WC run on cadmium(II) iodide, 2D slab finished: CBM effective mass = 0.49 m₀
HSE03 run on Mg₅Sn₂O₇ in C2/m finished: calculated minimum direct energy gap = 1.823 eV
WC run on Sr2TiRuO6 in P4/mbm finished: DOS within ~0.4 eV of EF = 0.304 states/eV per atom, spin polarisation in the vicinity of the Fermi level = -13.91 %, maximum atom-resolved spin moment = 0.958 μB
RPBE run on WSe3 in P4/mbm (remark: doubtful: it includes the strain energy of another functional's geometry) finished: ΔHf = 0.00 eV atom⁻¹